DFT results

ordered Ba0.25Ca0.75MgBi2 (I4mm, #107) by DFT (LDA) (remark: doubtful: it includes the strain energy of another functional's geometry) → ΔE_mix vs. P4/nmm BaMgBi2 and P4/nmm CaMgBi2 10.05 meV/atom